First-principles data

SrBiF$_{5}$ (space group No. 15) by PBE => calculated min. direct gap 4.64 eV
γ-MnS by HSE06 => calculated min. direct gap 3.93 eV
Li$_{3}$Ni$_{4}$O$_{8}$ (space group No. 5) by r²SCAN+U => calculated min. direct gap 0.84 eV
Cs$_{2}$GdCl$_{5}$ (space group No. 63) by r²SCAN+rVV10 => calculated min. direct gap 4.39 eV
Na$_{2}$SiN$_{2}$ (space group No. 72) by HSEsol => calculated min. direct gap 3.98 eV, theoretical density 2.78 g/cm³, formation energy with respect to competing phases 11 meV atom⁻¹
LiV$_{2}$O$_{4}$ (space group No. 227) by r²SCAN+U => calculated min. direct gap 0.10 eV
Sb2TeSe2 (space group R3m) by HSE06+D3 => calculated min. direct gap 0.68 eV, theoretical density 6.33 g/cm³, formation energy with respect to competing phases 12 meV atom⁻¹
Pd$_{2}$I$_{5}$Br (space group No. 9) by HSE06 => calculated min. direct gap 0.62 eV
KCaF$_{3}$ (space group No. 221) by HSE06 => calculated min. direct gap 8.54 eV [measured: KCaF3 (Pnma): band gap 10.86 eV]
Na$_{3}$AlP$_{2}$ (space group No. 72) by HSE06 => calculated min. direct gap 2.36 eV
yavapaiite-type BaGe(PO$_{4}$)$_{2}$ by HSE06 => calculated min. direct gap 6.65 eV, theoretical density 4.20 g/cm³, formation energy with respect to competing phases -33 meV atom⁻¹
Cs$_{2}$NaCeF$_{6}$ elpasolite by HSE06 => calculated min. direct gap 4.27 eV, theoretical density 4.47 g/cm³